First-principles data

Cu(acac)2 adsorbed on bare Cu(111), coverage 0.67 per nm², intact by r2SCAN+rVV10 (remark: this method missed its lab check) -> energy of adsorption, negative when adsorption is favorable -1.94 eV
(2,4-dimethylpentadienyl)(ethylcyclopentadienyl)ruthenium adsorbed on β-Si3N4(0001) with 6.0 F and 6.0 NH per nm², coverage 0.67 per nm², intact by HSE06-D3//r2SCAN+rVV10 (remark: not checked against measurements) -> energy of adsorption, negative when adsorption is favorable -0.72 eV
H<sub>2</sub>O/α-quartz SiO<sub>2</sub>(0001) (9.7 F nm⁻²), coverage 0.70 per nm², intact by RPA+rSE@PBEsol//r2SCAN+rVV10 (remark: not checked against measurements) -> energy of adsorption, negative when adsorption is favorable -0.31 eV
MoOF adsorbed on Mo(110) precovered with 8.9 C per nm², 1.12 nm² cell by RPBE//rev-vdW-DF2 (remark: the same calculation in rev-vdW-DF2 missed its lab check on clean surfaces; the surface itself rearranges; the layer rearranges into a higher form than its reference, and a lower one may exist; an adsorbed state may be short-lived; the layer has a lower arrangement that the search missed; may include a further rebuilding of the surface) -> E<sub>ad</sub> (negative = bound) -4.91 eV, change in adsorption energy relative to the clean surface (positive = weaker binding) -0.53 eV
HfCl4 adsorbed on bare GaN(10-10), coverage 1.01 per nm², intact by r2SCAN+rVV10 (remark: not checked against measurements) -> energy of adsorption, negative when adsorption is favorable -3.96 eV
CO adsorbed on Co/Si-terminated CoSi2(110) by optB88-vdW//rev-vdW-DF2 (remark: the same calculation in rev-vdW-DF2 missed its lab check) -> E<sub>ad</sub> (negative = bound) -1.71 eV, formation energy E<sub>f</sub> with respect to gaseous CH<sub>4</sub>, H<sub>2</sub>O and H<sub>2</sub> 0.92 eV
SiH<sub>4</sub> adsorbed on InP(100)-(2×2), ending in P dimers with one H each, coverage 0.72 per nm², intact by RPBE-D3//r2SCAN+rVV10 (remark: not checked against measurements) -> energy of adsorption, negative when adsorption is favorable -0.27 eV
CF<sub>2</sub> adsorbed on H-terminated Si(100)-(2×1) with one H per dimer atom, coverage 0.85 per nm², intact by ωB97M-V//r2SCAN+rVV10 (remark: not checked against measurements; at best metastable, as a reacted form is lower in r2SCAN+rVV10) -> energy of adsorption, negative when adsorption is favorable -0.22 eV
butanal adsorbed on bare Co(0001), coverage 1.19 per nm², intact by rev-vdW-DF2 (remark: the same calculation in r2SCAN+rVV10 missed its lab check) -> energy of adsorption, negative when adsorption is favorable -1.06 eV
SiCl<sub>2</sub> on clean NiSi(010) (Pnma setting, b the shortest axis), coverage 0.89 per nm², intact by vdW-DF2 (remark: not checked against measurements; the thin slab distorts; the surface is metastable, as it has a lower form; at best metastable, as a reacted form is lower in r2SCAN+rVV10) -> energy of adsorption, negative when adsorption is favorable -1.88 eV
SiH<sub>3</sub>(NiPr<sub>2</sub>) adsorbed on the hydroxylated monoclinic HfO<sub>2</sub> (-111) surface (2.3 terminal OH/nm² and 2.3 bridging OH/nm²), coverage 0.76 per nm², intact by rev-vdW-DF2//r2SCAN+rVV10 (remark: not checked against measurements) -> energy of adsorption, negative when adsorption is favorable -0.75 eV
Al(CH<sub>3</sub>)<sub>3</sub> on the (0001) surface of ruthenium by rev-vdW-DF2 (remark: this method missed its lab check; some starts fell apart, so it may be short-lived) -> E<sub>ad</sub> (negative = bound) -1.86 eV, formation energy w.r.t. Al(s) + CH<sub>4</sub>(g) + H<sub>2</sub>(g) 0.15 eV
Ir(hfac)(CO)2 adsorbed on Ir(111), hfac: hexafluoroacetylacetonate by RPBE//rev-vdW-DF2 (remark: the same calculation in rev-vdW-DF2 missed its lab check) -> E<sub>ad</sub> (negative = bound) -0.07 eV, formation energy E<sub>f</sub> with respect to solid iridium and gaseous CH<sub>4</sub>, H<sub>2</sub>O, HF and H<sub>2</sub> 15.51 eV
SiH<sub>3</sub>Cl on the bare (101) surface of anatase TiO<sub>2</sub>, coverage 0.86 per nm², intact by HSE06-D3//r2SCAN+rVV10 (remark: not checked against measurements; at best metastable, as a reacted form is lower in r2SCAN+rVV10) -> energy of adsorption, negative when adsorption is favorable -0.65 eV
atomic F adsorbed on fluorinated α-Al2O3(0001), with 15.3 bridging F per nm², coverage 0.73 per nm² by rev-vdW-DF2//r2SCAN+rVV10 (remark: not checked against measurements; the gap nearly closes, so it's sensitive to the cell and method; a bond of the surface opens) -> energy of adsorption, negative when adsorption is favorable -1.51 eV, adsorption energy referenced to half a gas-phase F<sub>2</sub> molecule -0.33 eV
OH on clean TiN(100), coverage 0.86 per nm², intact by vdW-DF2 (remark: the same calculation in r2SCAN+rVV10 missed its lab check) -> energy of adsorption, negative when adsorption is favorable -3.96 eV
SiMe2(NMe2)2 adsorbed on Si0.5Ge0.5(100)-(2×1), with one Cl on each dimer atom, coverage 0.82 per nm², intact by HSE06-D3//r2SCAN+rVV10 (remark: not checked against measurements; the gap nearly closes, so it's sensitive to the cell and method; one random arrangement of the alloy) -> energy of adsorption, negative when adsorption is favorable -0.50 eV
H2Se adsorbed on a free monolayer of MoS2, coverage 0.72 per nm², intact by ωB97M-V//r2SCAN+rVV10 (remark: not checked against measurements) -> energy of adsorption, negative when adsorption is favorable -0.21 eV
HCHO on the mixed hafnium/nitrogen-terminated HfN (100) surface by RPBE//rev-vdW-DF2 (remark: the same calculation in rev-vdW-DF2 missed its lab check; the program warned about an electronic state) -> E<sub>ad</sub> (negative = bound) -1.87 eV, formation energy E<sub>f</sub> with respect to gaseous CH<sub>4</sub>, H<sub>2</sub>O and H<sub>2</sub> 0.50 eV
MoCl5 adsorbed on bare MgO(100), coverage 0.71 per nm², intact by ωB97M-V//r2SCAN+rVV10 (remark: not checked against measurements; a bond of the surface opens) -> energy of adsorption, negative when adsorption is favorable -2.94 eV
Si(OEt)4 adsorbed on Ge(100)-(2×1), with one Cl on each dimer atom, coverage 0.78 per nm², intact by ωB97M-V//r2SCAN+rVV10 (remark: not checked against measurements) -> energy of adsorption, negative when adsorption is favorable -0.63 eV
HfCl<sub>4</sub>/monoclinic ZrO<sub>2</sub>(-111) adsorption system, bare surface, coverage 0.75 per nm², intact by RPA+rSE@PBEsol//r2SCAN+rVV10 (remark: not checked against measurements; partly dissociated, with a bond stretched by over 18%) -> energy of adsorption, negative when adsorption is favorable -3.52 eV
Mo(CO)6 adsorbed on bare NiAl(110), coverage 1.08 per nm², intact by rev-vdW-DF2 (remark: the same calculation in r2SCAN+rVV10 missed its lab check; at best metastable, as a reacted form is lower in r2SCAN+rVV10) -> energy of adsorption, negative when adsorption is favorable -0.70 eV
WBr₄ on the (110) surface of tungsten by RPBE//rev-vdW-DF2 (remark: the same calculation in rev-vdW-DF2 missed its lab check; some starts fell apart, so it may be short-lived) -> E<sub>ad</sub> (negative = bound) -3.65 eV, formation energy w.r.t. W(s) + HBr(g) + H<sub>2</sub>(g) -3.96 eV